First-principles data

DFT-r2SCAN predicts that SrZnPH (P4/nmm, tetragonal) has an electron effective mass m* of 0.25 m_0.
DFT-HSE06 predicts that BiCuIn4Se8 (R3m, rhombohedral) has a computed bandgap energy of 0.1 eV.
r2SCAN+U predicts that FrCr(SeO4)2 (R-3, rhombohedral) has an in-plane electron effective mass m*ab of 8.3 m_0 and an electron effective mass me* along the c direction of 38 m_0.
DFT-r2SCAN predicts that Cr3Rh4 (C2/m, monoclinic) has a magnetic moment of 0.3 μB per atom.